* GaSe, nanosheet, two layers, turned 180°, Se over Se: LDA (VWN) calculated smallest direct gap 1.544 eV
* Mg3O2S (P-3m1): GGA-PBEsol a 3.216 Å, cell length c 7.951 Å, volumetric mass density 3.193 g cm⁻³, mean distance to the closest neighbouring atom 2.245 Å, average nearest-neighbor distance around S (CN = 6) 2.451 Å